Q: What does r2SCAN on r2SCAN+rVV10 geometries give for an O atom (in ClH2OSi; bonded to H and Si; accepting an H bond from O, donating an H bond to O) of the adsorbed product of the step O-SiHCl2* + H2O → O-SiHCl(OH)* + HCl (earlier: SiHCl3 binds at O-H and loses Cl as HCl) on α-cristobalite SiO2(101) with 4.9 single silanols per nm² (coverage 0.61 per nm²) (remark: the product may have lower forms)?
A: The ground-state Bader charge of O is -1.46 e, the Q_Bader of O (final state, incl. core-hole charge) is -0.92 e and the Bader electrons gained by the adsorbate upon core-hole creation (overestimates the charge transfer) is 0.14.